First-principles data

mBEEF gives rhombohedral NaAsTe2 (R-3m) a ΔHf of -0.39 eV per atom.

DFT-r2SCAN gives orthorhombic MgGeZn2O4 (Pmm2) a ΔHf of -1.71 eV per atom.

rVV10 predicts that trigonal ZrPtS3Te (P3m1) has a ΔHf of -0.84 eV per atom.

DFT-PBEsol predicts that hexagonal LiBeP (P63/mmc) has a ΔHf of -0.07 eV per atom.

rSCAN predicts that tetragonal ordered Cd0.5Zn0.5Se0.25Te0.75 (P-4m2) (remark: doubtful: it includes the strain energy of another functional's geometry) has a ΔHf of -0.58 eV per atom.

PET-OMat-S (machine-learned potential) gives trigonal Ga5AlPBi5 (P3m1) a ΔHf of 0.05 eV per atom.

PET-MAD-S 1.6 (machine-learned potential) gives cubic PtAlSi (F-43m) a ΔHf of -0.80 eV per atom.

DFT-HSE06 gives trigonal CoZn2 (P-3m1) a ΔHf of -0.07 eV per atom.

PET-OMAD-S (machine-learned potential) gives cubic LiAgTe (F-43m) a ΔHf of -0.52 eV per atom.

DFT-PBEsol gives rhombohedral Sc2Pd3Pt (R-3m) a ΔHf of -0.77 eV per atom.

DFT-HSE06 predicts that Fe5Ga (Cmmm) has a ΔHf of -0.10 eV per atom.

DFT (LDA) predicts that tetragonal YIn4N5 (I-4m2) has a ΔHf of -0.66 eV per atom.

r²SCAN+SOC predicts that rhombohedral BaPdCuGa (R3m) has a ΔHf of -0.48 eV per atom.

SOGGA11 predicts that Bi4AsPSe3S (Cm) has a ΔHf of -0.12 eV per atom.

DFT-HSE06 gives tetragonal Y2ZnAl (P4/mmm) a ΔHf of -0.47 eV per atom.

r²SCAN+rVV10 gives NiAuAgIn (I-4m2) a ΔHf of -0.04 eV per atom.

DFT-r2SCAN predicts that cubic Ba2AlTaO6 (barium aluminum tantalate) (Fm-3m) has a ΔHf of -3.30 eV per atom.

DFT-PBEsol gives orthorhombic ordered Ga0.5Al0.5As0.5Sb0.5 (Pmc21) a ΔHf of -0.21 eV per atom.

r²SCAN+rVV10 gives Au5AgGa (P4/mmm) (remark: doubtful: it includes the strain energy of another functional's geometry) a ΔHf of -0.08 eV per atom.

optB88-vdW predicts that cubic Ni7Cu (Fm-3m) has a ΔHf of 0.01 eV per atom.

PET-OMat-S (machine-learned potential) gives tetragonal Ta3Cr5 (P4/mmm) a ΔHf of 0.01 eV per atom.

DFT-PBEsol predicts that monoclinic LaY3In4S12 (Pm) has a ΔHf of -1.35 eV per atom.

DFT-HSE06 gives tetragonal CuInTe2 (copper indium telluride) (I-42d) (remark: doubtful: it includes the strain energy of another functional's geometry) a ΔHf of -0.43 eV per atom. As measured, it has a formation enthalpy of -107.1 kJ/mol, or -0.2775 eV/atom.

OFR2 predicts that orthorhombic Cr2Fe (Cmcm) (remark: doubtful: it includes the strain energy of another functional's geometry) has a ΔHf of 0.16 eV per atom.